Calculations on a $\mathrm{F_{O}}$ center in scandium molybdate (space group Pbcn) (crystallographic site 8d, x/a = 0.17, y/b = 0.36, z/c = 0.2) with r2SCAN with HSE06 band edges (remark: further charges may be stable) yield an emission width at 300 K (hole capture at charge 0) of 0.78 eV.